First-principles data

Task: estimate the transition-state theory on HSE06-D3(BJ)//r2SCAN+rVV10 result for the reaction Ru(PhEt)(Et-chd) → Ru(PhEt)* + Et-chd (Ru(PhEt)(Et-chd) = (1-ethyl-1,4-cyclohexadiene)(ethylbenzene)ruthenium) on amorphous Ta2O5 with 4.7 OH per nm² (1.27 nm² cell, gas at 10 Pa) (remark: r2SCAN+rVV10 missed its lab check on sticking probabilities; a lower path may exist; a structure isn't fully relaxed; one patch of a glass that a learned potential made; the saddle may be that of another motion; the slab has a lower form; with estimated vibrations).
Answer: log10[k(250 °C)/s⁻¹] for the adsorbed precursor state reacting -15.9